{"formula": "clean (110) surface of tungsten", "case": "reaction Hf(NMe2)4 → Hf(NMe2)3* + NMe2* (Hf(NMe2)4 = tetrakis(dimethylamido)hafnium) at a full inhibitor layer of pyrrole (bound by pyrrole → C4H4N* + ½ H2; 4.7 per nm²), 1.48 nm² periodic slab, gas held at 10 Pa", "xc": "transition-state theory on r2SCAN+rVV10", "remark": "not checked against measurements; from a constrained structure, not a true saddle; with estimated vibrations", "log10 of the prefactor of the reaction from the adsorbed state in s⁻¹ (250 °C)": 8.2, "log10 of the rate constant of the reaction from the adsorbed state in s⁻¹ (250 °C)": -39.7}
{"formula": "amorphous SiO2 with 4.1 OH per nm²", "case": "reaction O-H* + Mo(cht)(CO)3 → O-Mo(CO)3(cht·H)* (Mo(cht)(CO)3 = tricarbonyl(cycloheptatriene)molybdenum) at a full inhibitor layer of trimethoxy(propyl)silane (bound by Si(nPr)(OMe)3 + H* → SiC5H13O2* + CH4O; 2.8 per nm²), less one molecule per cell,, 1.45 nm² cell, gas at 10 Pa", "xc": "transition-state theory on r2SCAN+rVV10", "remark": "not checked against measurements; an unconfirmed saddle; one patch of a glass that a learned potential made; the slab has a lower form; with estimated vibrations", "log10 of the prefactor of the reaction from the adsorbed state in s⁻¹ (250 °C)": 12.6, "log10 of the rate constant of the reaction from the adsorbed state in s⁻¹ (250 °C)": -0.8}
{"formula": "bare Ru(0001)", "case": "reaction Ru(tmm)(CO)3 → Ru(tmm)(CO)2* + CO* (Ru(tmm)(CO)3 = tricarbonyl(trimethylenemethane)ruthenium) at a full inhibitor layer of ethanol (bound by EtOH → C2H5O* + ½ H2; 5.7 per nm²), less one molecule per cell,, 1.57 nm² cell, gas at 10 Pa", "xc": "transition-state theory on r2SCAN+rVV10", "remark": "not checked against measurements; from a constrained structure, not a true saddle; the inhibitors move aside, over an unknown barrier; the rate leaves out the wait in a deeper state, so may be far too fast; the top may be a constrained point on the way into the layer; with estimated vibrations", "log10 of the prefactor of the reaction from the adsorbed state in s⁻¹ (250 °C)": 12.1, "log10 of the rate constant of the reaction from the adsorbed state in s⁻¹ (250 °C)": 6.4}
{"formula": "a-Si₃N₄ surface bearing 4.3 NH₂ groups and 4.3 NH groups per nm²", "case": "reaction [C2H3O2]* + HfCp2Me2 → Me* + [C2H3O2]Hf(C5H5)2Me (HfCp2Me2 = bis(cyclopentadienyl)dimethylhafnium) at a full inhibitor layer of acetic acid (bound by AcOH + NH2* → C2H3O2* + NH3; 4.3 per nm²), 1.16 nm² periodic slab, gas held at 10 Pa", "xc": "transition-state theory on r2SCAN+rVV10", "remark": "not checked against measurements; from a constrained structure, not a true saddle; its edge-sharing tetrahedra may be unusually reactive; one patch of a glass that a learned potential made; other bonds change too; the slab has a lower form; the true top may be higher; with estimated vibrations", "log10 of the prefactor of the reaction from the adsorbed state in s⁻¹ (250 °C)": 10.9, "log10 of the rate constant of the reaction from the adsorbed state in s⁻¹ (250 °C)": -13.3}
{"formula": "bare Cu(111)", "case": "reaction AlH3(NMe3) → AlH3* + NMe3* (AlH3(NMe3) = trihydrido(trimethylamine)aluminium), 0.88 nm² cell, gas at 10 Pa", "xc": "transition-state theory on r2SCAN+rVV10", "remark": "this method missed its lab check on sticking probabilities; the saddle may be that of another motion; with estimated vibrations", "log10 of the prefactor of the reaction from the adsorbed state in s⁻¹ (250 °C)": 12.9, "log10 of the rate constant of the reaction from the adsorbed state in s⁻¹ (250 °C)": 5.4}
{"formula": "a-Al₂O₃ (7.2 OH/nm²)", "case": "reaction MoF6 → MoF5* + F* at a full inhibitor layer of (dimethylamino)trimethylsilane (bound by SiMe3(NMe2) + H* → SiC3H9* + C2H7N; 2.7 per nm²), 1.11 nm² periodic slab, gas held at 10 Pa", "xc": "transition-state theory on r2SCAN+rVV10", "remark": "not checked against measurements; one patch of a glass that a learned potential made; the slab has a lower form; with estimated vibrations", "log10 of the prefactor of the reaction from the adsorbed state in s⁻¹ (400 °C)": 10.3, "log10 of the rate constant of the reaction from the adsorbed state in s⁻¹ (400 °C)": -6.2}
{"formula": "clean TiN(100)", "case": "reaction [C2H6N]* + Mo(PhEt)2 → [C2H6N]Mo(PhEt)* + PhEt (Mo(PhEt)2 = bis(ethylbenzene)molybdenum) at a full inhibitor layer of bis(dimethylamino)dimethylsilane (bound by SiMe2(NMe2)2 → SiC4H12N* + C2H6N*; 1.1 per nm²), 1.78 nm² periodic slab, gas held at 10 Pa", "xc": "transition-state theory on r2SCAN+rVV10", "remark": "not checked against measurements; from a constrained structure, not a true saddle; the true top may be higher; with estimated vibrations", "log10 of the prefactor of the reaction from the adsorbed state in s⁻¹ (250 °C)": 12.8, "log10 of the rate constant of the reaction from the adsorbed state in s⁻¹ (250 °C)": -6.9}
{"formula": "a-HfO₂ (6.7 OH/nm²)", "case": "reaction HfCl4 → HfCl3* + Cl* at a full inhibitor layer of butylphosphonic acid (bound by BuPO3H2 + OH* → PC4H10O3* + H2O; 3.3 per nm²), 1.19 nm² periodic slab, gas held at 10 Pa", "xc": "transition-state theory on r2SCAN+rVV10", "remark": "not checked against measurements; a lower path may exist; from a constrained structure, not a true saddle; one patch of a glass that a learned potential made; the top may be a constrained point on the way into the layer; with estimated vibrations", "log10 of the prefactor of the reaction from the adsorbed state in s⁻¹ (250 °C)": 13.0, "log10 of the rate constant of the reaction from the adsorbed state in s⁻¹ (250 °C)": 2.7}
{"formula": "clean (110) surface of molybdenum", "case": "reaction Mo(NtBu)2(NMe2)2 → Mo(NtBu)(NMe2)2* + NtBu* (Mo(NtBu)2(NMe2)2 = bis(tert-butylimido)bis(dimethylamido)molybdenum) at a full inhibitor layer of (dimethylamino)trimethylsilane (bound by SiMe3(NMe2) → SiC5H14N* + ½ H2; 2.0 per nm²), 1.54 nm² periodic slab, gas held at 10 Pa", "xc": "transition-state theory on r2SCAN+rVV10", "remark": "not checked against measurements; from a constrained structure, not a true saddle; its electronic state is in doubt; the inhibitors move aside, over an unknown barrier; with estimated vibrations", "log10 of the prefactor of the reaction from the adsorbed state in s⁻¹ (250 °C)": 9.5, "log10 of the rate constant of the reaction from the adsorbed state in s⁻¹ (250 °C)": -33.2}
{"formula": "2×1-reconstructed Si(100) with both atoms of each dimer terminated by one H apiece", "case": "reaction Si-H* + TiI4 → Si-TiI3* + HI, 1.18 nm² periodic slab, gas held at 10 Pa", "xc": "transition-state theory on r2SCAN+rVV10", "remark": "this method missed its lab check on sticking probabilities; with estimated vibrations", "log10 of the prefactor of the reaction from the adsorbed state in s⁻¹ (250 °C)": 12.2, "log10 of the rate constant of the reaction from the adsorbed state in s⁻¹ (250 °C)": -3.8}
{"formula": "a-TiO₂ (4.1 OH/nm²)", "case": "reaction [C5H13O2Si]* + Ru(tmm)(CO)3 → [C5H13O2Si]Ru(tmm)(CO)2* + CO (Ru(tmm)(CO)3 = tricarbonyl(trimethylenemethane)ruthenium) at a full inhibitor layer of trimethoxy(propyl)silane (bound by Si(nPr)(OMe)3 + H* → SiC5H13O2* + CH4O; 2.0 per nm²), less one molecule per cell,, 1.46 nm² periodic slab, gas held at 10 Pa", "xc": "transition-state theory on r2SCAN+rVV10", "remark": "not checked against measurements; one patch of a glass that a learned potential made; with estimated vibrations", "log10 of the prefactor of the reaction from the adsorbed state in s⁻¹ (250 °C)": 12.5, "log10 of the rate constant of the reaction from the adsorbed state in s⁻¹ (250 °C)": -7.9}
{"formula": "amorphous Ta2O5 with 4.7 OH per nm²", "case": "reaction [C5H7O2]* + MoCl5 → Cl* + [C5H7O2]MoCl4* at a full inhibitor layer of acetylacetone (enol) (bound by Hacac + OH* → C5H7O2* + H2O; 3.1 per nm²), 1.27 nm² cell, gas at 10 Pa", "xc": "transition-state theory on r2SCAN+rVV10", "remark": "not checked against measurements; a higher saddle may lie on the way; an unconfirmed saddle; one patch of a glass that a learned potential made; the slab has a lower form; with estimated vibrations", "log10 of the prefactor of the reaction from the adsorbed state in s⁻¹ (400 °C)": 13.2, "log10 of the rate constant of the reaction from the adsorbed state in s⁻¹ (400 °C)": 1.8}